{"formula": "Ag2SrS2", "sg": "P-3m1, no. 164", "xc": "r2SCAN shifted to the HSE06 gap", "n∞": 2.44, "electronic dielectric constant": 5.96, "index of refraction at 589 nm": 2.69, "long-wavelength birefringence": 0.024, "optical birefringence at 589 nm": 0.118, "direct absorption onset at α = 1 μm⁻¹ [eV]": 1.90}
{"formula": "Cu7PSe6", "sg": "Pna21", "xc": "r2SCAN shifted to the HSE06 gap", "n∞": 3.23, "electronic dielectric constant": 10.4, "index of refraction at 589 nm": 3.62, "long-wavelength birefringence": 0.042, "optical birefringence at 589 nm": 0.029, "direct absorption onset at α = 1 μm⁻¹ [eV]": 0.78}
{"formula": "Ca8N4Se", "sg": "F-43m", "xc": "r2SCAN shifted to the HSE06 gap", "n∞": 2.70, "electronic dielectric constant": 7.28, "index of refraction at 589 nm": 1.21, "direct absorption onset at α = 1 μm⁻¹ [eV]": 1.29, "computed absorption edge offset above Eg [eV]": 0.00, "direct absorption onset at α = 10 μm⁻¹ [eV]": 1.34}
{"formula": "SnPbCa2S4", "sg": "P2/m, no. 10", "xc": "r2SCAN shifted to the HSE06 gap", "n∞": 2.72, "electronic dielectric constant": 7.37, "index of refraction at 589 nm": 2.98, "long-wavelength birefringence": 0.032, "optical birefringence at 589 nm": 0.065, "direct absorption onset at α = 1 μm⁻¹ [eV]": 2.55}